Calculated properties

According to binary-encounter-Bethe (BEB) theory on G0W0 levels//ωB97X-D3(BJ), gaseous SiMeCl2 (name: dichloro(methyl)silicon) (remark: not checked against measurements) has a total electron-impact ionization cross section at 70 eV of 13.2 Å², a total electron-impact ionization cross section at 100 eV of 12.5 Å², a total electron-impact ionization cross section at 200 eV of 9.54 Å², a total electron-impact ionization cross section at 500 eV of 5.41 Å² and a total electron-impact ionization cross section at 1000 eV of 3.23 Å².
According to binary-encounter-Bethe (BEB) theory on G0W0 levels//ωB97X-D3(BJ), gaseous IrCl(NH2) (name: amidochloroiridium) (remark: not checked against measurements; a ground state's spin is unsure) has a total electron-impact ionization cross section at 70 eV of 13.4 Å², a total electron-impact ionization cross section at 100 eV of 12.9 Å², a total electron-impact ionization cross section at 200 eV of 10.2 Å², a total electron-impact ionization cross section at 500 eV of 5.99 Å² and a total electron-impact ionization cross section at 1000 eV of 3.63 Å².
At the binary-encounter-Bethe (BEB) theory on G0W0 levels//ωB97X-D3(BJ) level, gaseous SiH2(OtBu) (name: (tert-butoxo)dihydridosilicon) (remark: not checked against measurements) shows a total electron-impact ionization cross section at 70 eV of 17.2 Å², a total electron-impact ionization cross section at 100 eV of 16.7 Å², a total electron-impact ionization cross section at 200 eV of 13.2 Å², a total electron-impact ionization cross section at 500 eV of 7.67 Å² and a total electron-impact ionization cross section at 1000 eV of 4.63 Å².
At the binary-encounter-Bethe (BEB) theory on G0W0 levels//ωB97X-D3(BJ) level, gaseous GeMe(CF3) (name: methyl(trifluoromethyl)germanium) (remark: not checked against measurements) shows a total electron-impact ionization cross section at 70 eV of 11.1 Å², a total electron-impact ionization cross section at 100 eV of 11.3 Å², a total electron-impact ionization cross section at 200 eV of 9.60 Å², a total electron-impact ionization cross section at 500 eV of 5.98 Å² and a total electron-impact ionization cross section at 1000 eV of 3.71 Å².
At the binary-encounter-Bethe (BEB) theory on G0W0 levels//ωB97X-D3(BJ) level, gaseous CuCp(PF3) (name: (cyclopentadienyl)(trifluorophosphine)copper) (remark: not checked against measurements) shows a total electron-impact ionization cross section at 70 eV of 20.4 Å², a total electron-impact ionization cross section at 100 eV of 20.8 Å², a total electron-impact ionization cross section at 200 eV of 18.1 Å², a total electron-impact ionization cross section at 500 eV of 11.6 Å² and a total electron-impact ionization cross section at 1000 eV of 7.36 Å².
According to binary-encounter-Bethe (BEB) theory on G0W0 levels//ωB97X-D3(BJ), gaseous FeCp(SiH3)(CO)2 (name: dicarbonyl(cyclopentadienyl)(silyl)iron) (remark: not checked against measurements) has a total electron-impact ionization cross section at 70 eV of 25.1 Å², a total electron-impact ionization cross section at 100 eV of 25.1 Å², a total electron-impact ionization cross section at 200 eV of 20.9 Å², a total electron-impact ionization cross section at 500 eV of 12.8 Å² and a total electron-impact ionization cross section at 1000 eV of 7.90 Å².
According to binary-encounter-Bethe (BEB) theory on G0W0 levels//ωB97X-D3(BJ), gaseous SiH(NMe2) (name: (dimethylamido)hydridosilicon) (remark: not checked against measurements) has a total electron-impact ionization cross section at 70 eV of 12.6 Å², a total electron-impact ionization cross section at 100 eV of 11.9 Å², a total electron-impact ionization cross section at 200 eV of 9.18 Å², a total electron-impact ionization cross section at 500 eV of 5.25 Å² and a total electron-impact ionization cross section at 1000 eV of 3.15 Å².
At the binary-encounter-Bethe (BEB) theory on Hartree-Fock orbitals with an ωB97M-V threshold level, gaseous PMe2(NEtMe) (name: (ethylmethylamino)dimethylphosphine) (remark: not checked against measurements) shows a total electron-impact ionization cross section at 70 eV of 19.8 Å², a total electron-impact ionization cross section at 100 eV of 19.2 Å², a total electron-impact ionization cross section at 200 eV of 15.0 Å², a total electron-impact ionization cross section at 500 eV of 8.73 Å² and a total electron-impact ionization cross section at 1000 eV of 5.27 Å².
At the binary-encounter-Bethe (BEB) theory on G0W0 levels//ωB97X-D3(BJ) level, gaseous HfCp2F2 (name: bis(cyclopentadienyl)difluorohafnium) (remark: not checked against measurements) shows a total electron-impact ionization cross section at 70 eV of 29.3 Å², a total electron-impact ionization cross section at 100 eV of 28.9 Å², a total electron-impact ionization cross section at 200 eV of 23.5 Å², a total electron-impact ionization cross section at 500 eV of 14.1 Å² and a total electron-impact ionization cross section at 1000 eV of 8.61 Å².
According to binary-encounter-Bethe (BEB) theory on G0W0 levels//ωB97X-D3(BJ), gaseous ZnEt(NH2) (name: amido(ethyl)zinc) (remark: not checked against measurements) has a total electron-impact ionization cross section at 70 eV of 11.9 Å², a total electron-impact ionization cross section at 100 eV of 11.8 Å², a total electron-impact ionization cross section at 200 eV of 9.90 Å², a total electron-impact ionization cross section at 500 eV of 6.25 Å² and a total electron-impact ionization cross section at 1000 eV of 3.95 Å².
According to binary-encounter-Bethe (BEB) theory on G0W0 levels//ωB97X-D3(BJ), gaseous BCl2 (name: boron dichloride) (remark: not checked against measurements) has a total electron-impact ionization cross section at 70 eV of 8.48 Å², a total electron-impact ionization cross section at 100 eV of 8.10 Å², a total electron-impact ionization cross section at 200 eV of 6.22 Å², a total electron-impact ionization cross section at 500 eV of 3.55 Å² and a total electron-impact ionization cross section at 1000 eV of 2.13 Å².
At the binary-encounter-Bethe (BEB) theory on G0W0 levels//ωB97X-D3(BJ) level, gaseous SeMeBr (name: bromo(methyl)selenium) (remark: not checked against measurements) shows a total electron-impact ionization cross section at 70 eV of 12.0 Å², a total electron-impact ionization cross section at 100 eV of 11.2 Å², a total electron-impact ionization cross section at 200 eV of 8.37 Å², a total electron-impact ionization cross section at 500 eV of 4.68 Å² and a total electron-impact ionization cross section at 1000 eV of 2.78 Å².
At the binary-encounter-Bethe (BEB) theory on G0W0 levels//ωB97X-D3(BJ) level, gaseous BMe3(PMe3) (name: trimethyl(trimethylphosphine)boron) (remark: not checked against measurements) shows a total electron-impact ionization cross section at 70 eV of 26.2 Å², a total electron-impact ionization cross section at 100 eV of 25.0 Å², a total electron-impact ionization cross section at 200 eV of 19.3 Å², a total electron-impact ionization cross section at 500 eV of 11.0 Å² and a total electron-impact ionization cross section at 1000 eV of 6.62 Å².
At the binary-encounter-Bethe (BEB) theory on Hartree-Fock orbitals with an ωB97M-V threshold level, gaseous SbCl2(NHtBu) (name: (tert-butylamido)dichloroantimony) (remark: not checked against measurements) shows a total electron-impact ionization cross section at 70 eV of 22.5 Å², a total electron-impact ionization cross section at 100 eV of 21.7 Å², a total electron-impact ionization cross section at 200 eV of 17.0 Å², a total electron-impact ionization cross section at 500 eV of 9.84 Å² and a total electron-impact ionization cross section at 1000 eV of 5.92 Å².
According to binary-encounter-Bethe (BEB) theory on G0W0 levels//ωB97X-D3(BJ), gaseous SbEtCl2 (name: dichloro(ethyl)antimony) (remark: not checked against measurements) has a total electron-impact ionization cross section at 70 eV of 17.5 Å², a total electron-impact ionization cross section at 100 eV of 16.6 Å², a total electron-impact ionization cross section at 200 eV of 12.6 Å², a total electron-impact ionization cross section at 500 eV of 7.13 Å² and a total electron-impact ionization cross section at 1000 eV of 4.26 Å².
At the binary-encounter-Bethe (BEB) theory on G0W0 levels//ωB97X-D3(BJ) level, gaseous SnCl2(SMe2) (name: dichloro(dimethyl sulfide)tin) (remark: not checked against measurements) shows a total electron-impact ionization cross section at 70 eV of 21.7 Å², a total electron-impact ionization cross section at 100 eV of 20.4 Å², a total electron-impact ionization cross section at 200 eV of 15.4 Å², a total electron-impact ionization cross section at 500 eV of 8.67 Å² and a total electron-impact ionization cross section at 1000 eV of 5.16 Å².
At the binary-encounter-Bethe (BEB) theory on G0W0 levels//ωB97X-D3(BJ) level, gaseous In(hfac) (name: (hexafluoroacetylacetonato)indium) (remark: not checked against measurements) shows a total electron-impact ionization cross section at 70 eV of 21.3 Å², a total electron-impact ionization cross section at 100 eV of 22.3 Å², a total electron-impact ionization cross section at 200 eV of 19.9 Å², a total electron-impact ionization cross section at 500 eV of 12.9 Å² and a total electron-impact ionization cross section at 1000 eV of 8.19 Å².
According to binary-encounter-Bethe (BEB) theory on G0W0 levels//ωB97X-D3(BJ), gaseous TiCl4(PMe3) (name: tetrachloro(trimethylphosphine)titanium) (remark: not checked against measurements) has a total electron-impact ionization cross section at 70 eV of 30.8 Å², a total electron-impact ionization cross section at 100 eV of 29.5 Å², a total electron-impact ionization cross section at 200 eV of 22.8 Å², a total electron-impact ionization cross section at 500 eV of 13.1 Å² and a total electron-impact ionization cross section at 1000 eV of 7.86 Å².
At the binary-encounter-Bethe (BEB) theory on G0W0 levels//ωB97X-D3(BJ) level, gaseous RhO (name: rhodium monoxide) (remark: not checked against measurements) shows a total electron-impact ionization cross section at 70 eV of 8.54 Å², a total electron-impact ionization cross section at 100 eV of 8.46 Å², a total electron-impact ionization cross section at 200 eV of 7.04 Å², a total electron-impact ionization cross section at 500 eV of 4.33 Å² and a total electron-impact ionization cross section at 1000 eV of 2.67 Å².
At the binary-encounter-Bethe (BEB) theory on G0W0 levels//ωB97X-D3(BJ) level, gaseous MgCp(SH) (name: (cyclopentadienyl)(sulfanyl)magnesium) (remark: not checked against measurements) shows a total electron-impact ionization cross section at 70 eV of 18.9 Å², a total electron-impact ionization cross section at 100 eV of 17.8 Å², a total electron-impact ionization cross section at 200 eV of 13.6 Å², a total electron-impact ionization cross section at 500 eV of 7.74 Å² and a total electron-impact ionization cross section at 1000 eV of 4.63 Å².
At the binary-encounter-Bethe (BEB) theory on G0W0 levels//ωB97X-D3(BJ) level, gaseous SnClI (name: chloroiodotin) (remark: not checked against measurements) shows a total electron-impact ionization cross section at 70 eV of 13.4 Å², a total electron-impact ionization cross section at 100 eV of 12.2 Å², a total electron-impact ionization cross section at 200 eV of 8.81 Å², a total electron-impact ionization cross section at 500 eV of 4.81 Å² and a total electron-impact ionization cross section at 1000 eV of 2.82 Å².
At the binary-encounter-Bethe (BEB) theory on G0W0 levels//ωB97X-D3(BJ) level, gaseous ReBr4 (name: rhenium tetrabromide) (remark: not checked against measurements) shows a total electron-impact ionization cross section at 70 eV of 22.6 Å², a total electron-impact ionization cross section at 100 eV of 21.2 Å², a total electron-impact ionization cross section at 200 eV of 15.9 Å², a total electron-impact ionization cross section at 500 eV of 8.99 Å² and a total electron-impact ionization cross section at 1000 eV of 5.36 Å².
At the binary-encounter-Bethe (BEB) theory on G0W0 levels//ωB97X-D3(BJ) level, gaseous Sc(NH2)(OEt)2 (name: amidodiethoxoscandium) (remark: not checked against measurements) shows a total electron-impact ionization cross section at 70 eV of 22.5 Å², a total electron-impact ionization cross section at 100 eV of 22.2 Å², a total electron-impact ionization cross section at 200 eV of 17.9 Å², a total electron-impact ionization cross section at 500 eV of 10.7 Å² and a total electron-impact ionization cross section at 1000 eV of 6.51 Å².
At the binary-encounter-Bethe (BEB) theory on Hartree-Fock orbitals with an ωB97M-V threshold level, gaseous Si(OMe)3(Me-amd) (name: (N,N'-dimethylacetamidinato)trimethoxysilane) (remark: not checked against measurements) shows a total electron-impact ionization cross section at 70 eV of 28.5 Å², a total electron-impact ionization cross section at 100 eV of 28.4 Å², a total electron-impact ionization cross section at 200 eV of 23.3 Å², a total electron-impact ionization cross section at 500 eV of 14.0 Å² and a total electron-impact ionization cross section at 1000 eV of 8.54 Å².